DFT results

## ScMnF$_5$ (No. 15), neutral F vacancy (site 1 of 3), periodic cell with 28 atoms
DFT (LDA) results
net spin moment of the cell: 19 μB
largest spin moment on one atom: 4.852 μB

## Co$_3$Pt$_3$Ni$_2$ (No. 71), (100)-oriented surface, 7.3 Å thin film
DFT-PBEsol results
density of states within about 0.2 eV of the Fermi level: 1.311 states/eV per atom
spin polarisation near the Fermi level: -68.39 %
largest spin moment on one atom: 1.993 μB

## Ti$_5$Mo$_3$N$_4$ (No. 25), neutral Ti interstitial, 24-atom supercell, elemental reference states
DFT-HSE06 results
remark: doubtful: it includes the strain energy of another functional's geometry
defect formation energy: 4.5 eV

## K$_2$HfPoO$_6$ (No. 225), Zr incorporated on the Hf sublattice, substitution level 1/4
DFT-HSE06 results
remark: doubtful
calculated widest gap near the Fermi level: 2.307 eV

## LaAgMo2O8 (I-4)
DFT-PBEsol results
bulk modulus: 81 GPa

## Ni$_2$InSn (No. 25), Co incorporated on the Ni sublattice (site 1 of 4), substitution level 1/12
r2SCAN+SOC results
density of states within about 0.4 eV of the Fermi level: 0.492 states/eV per atom

## Zr$_5$Si$_3$N (No. 193)
optB88-vdW results
density of states within about 0.4 eV of the Fermi level: 0.449 states/eV per atom

## Hf$_5$Si$_3$ (No. 193), Sb incorporated on the Hf sublattice (15-fold site), substitution level 1/20
AM05 results
remark: doubtful: it includes the strain energy of another functional's geometry
substitution energy: 2.7 eV

## ScAuIn (No. 189), neutral Sc vacancy, 27-atom supercell, elemental reference states
DFT-PBEsol results
defect formation energy: 2.5 eV

## InGa$_2$P$_3$ (No. 5), (100)-oriented surface, 17.7 Å thin film
PBEsol+D3(BJ) results
electron affinity: 4.1 eV

## magnesium orthotitanate (Mg$_2$TiO$_4$) (No. 91), Hf incorporated on the Ti sublattice, substitution level 1/4
DFT-r2SCAN results
lattice constant a: 6.017 Å
lattice constant c: 8.447 Å
mean distance from the doped site to its 6 nearest neighbours: 2.065 Å
change in volume per atom: 2.104 %

## Fe4Co3PtNi2 (P4mm), (110) surface, 6.0 Å film
DFT-PBEsol results
surface energy: 2.4 J/m²

## InBP$_2$ (No. 156), (11$\bar{2}$0)-oriented surface, 3.6 Å thin film
DFT-HSE06 results
calculated band gap: 1.6 eV

## VMo, slab model of the (001) surface, film thickness ~12 Å, {100}-oriented with respect to the parent cubic axes, W in place of the outermost Mo
SOGGA results
calculated band gap: 0.0 eV

## WCoGe (No. 189), (10$\bar{1}$0)-oriented surface, 20.7 Å thin film
DFT-HSE06 results
density of states within about 0.2 eV of the Fermi level: 0.323 states/eV per atom
spin polarisation near the Fermi level: 2.58 %
largest spin moment on one atom: 1.880 μB

## Ti2RhPtGa2 (P-6m2)
WC results
density of states within about 0.4 eV of the Fermi level: 0.644 states/eV per atom

## Ga$_8$Sn (No. 139), (100)-oriented surface, 8.7 Å thin film
DFT-PBEsol results
density of states within about 0.2 eV of the Fermi level: 0.458 states/eV per atom

## YCo$_2$Si$_2$ (No. 139)
DFT (LDA) results
density of states within about 0.4 eV of the Fermi level: 0.644 states/eV per atom

## La$_3$Ag$_5$Zn$_6$ (No. 12), neutral La vacancy (18-fold site), 28-atom supercell, elemental reference states
DFT-PBEsol results
defect formation energy: 2.8 eV

## MgPd$_7$As$_2$Te$_2$ (No. 139), P incorporated on the As sublattice, substitution level 1/4
DFT-r2SCAN results
substitution energy: -0.3 eV

## barium ruthenate (BaRuO$_3$) (No. 186), Fe incorporated on the Ru sublattice, 16.7% Fe substitution
DFT-HSE06 results
net spin moment of the cell: 0.000 μB

## kotulskite (palladium monotelluride) (No. 194), neutral Pd interstitial, periodic cell with 32 atoms
optB88-vdW results
density of states within about 0.4 eV of the Fermi level: 0.534 states/eV per atom

## CrIr (No. 123), (101)-oriented surface, 4.3 Å thin film
HISS results
density of states within about 0.2 eV of the Fermi level: 0.663 states/eV per atom

## CdZnGeO$_4$ (No. 8), neutral O vacancy (site 1 of 8), 28-atom supercell, elemental reference states
r2SCAN+D3(BJ)-ATM results
defect formation energy: 4.2 eV

## La7Rh3 (P63mc), Co substituting for Rh, 1 in 12
DFT-HSE06 results
calculated gap between filled and empty levels: 0.000 eV

## Cs2PdH4 (P42/mnm), (100) surface, 9.2 Å film
DFT-PBEsol results
ionization potential: 4.2 eV

## cadmium silicon phosphide chalcopyrite, (110)-oriented surface, 6.0 Å thin film
DFT-PBEsol results
ionization potential: 5.4 eV

## BaSr$_2$Hf$_3$O$_9$ (No. 123), neutral Sr interstitial, periodic cell with 30 atoms
DFT-PBEsol results
calculated widest gap near the Fermi level: 2.783 eV
calculated gap between filled and empty levels: 0.000 eV

## Ta$_3$Ag$_2$ (No. 69)
DFT-r2SCAN results
volume: 18 Å³ per atom

## MnSbS$_2$Cl (No. 62), (010)-oriented surface, 5.7 Å thin film
DFT-PBEsol results
remark: not the ground state
surface energy: 0.6 J/m²

## ZnCrAlS$_4$ (No. 74), Si incorporated on the Al sublattice, substitution level 1/4
DFT-r2SCAN results
remark: doubtful: the moment doesn't fit the electron count, so bands are partly filled on this k-mesh
net spin moment of the cell: 11.11 μB
largest spin moment on one atom: 2.776 μB

## Zr2C (P-3m1), neutral Zr interstitial, 27-atom cell
r2SCAN+SOC results
density of states within about 0.4 eV of the Fermi level: 0.792 states/eV per atom